Computed values

With transition-state theory on RPBE//r2SCAN+rVV10, we obtain for the etch step (*CH2)2(*O)SiF + H(g) → (*CH2)2SiF• + *OH (H• breaking the Si-O back bond, from the O side; CH2 in place of two of the site's O neighbours) on SiO2(101) surface in the α-cristobalite phase with a silanol number of 4.9 OH/nm² (single silanols) (1.63 nm² cell) (remark: r2SCAN+rVV10 missed its lab check on barriers; a lower path may exist; semilocal DFT tends to lower or remove radicals' barriers) a log10 of the rate of crossing the barrier in s⁻¹ (from the gas at 1 Torr, per free site, 25 °C) of -24.0, a log10 of the rate of crossing the barrier in s⁻¹ (from the gas at 1 Torr, per free site, 250 °C) of -11.4 and a log10 of the rate of crossing the barrier in s⁻¹ (from the gas at 1 Torr, per free site, 600 °C) of -4.7.